At the r2SCAN+rVV10 level, TiAl₃(001) (I4/mmm) covered by HfN(100) (Fm3̄m) shows a work of separation of 2.56 J/m², a shortest distance across of 2.29 Å and a contact potential of -2.17 eV.

According to r2SCAN+rVV10, Pm-3m KMgF3(100) on Pnma Sb2Se3(100) has a work of separation of 0.245 J/m², a shortest distance across of 2.76 Å and an interface dipole of 0.0946 eV.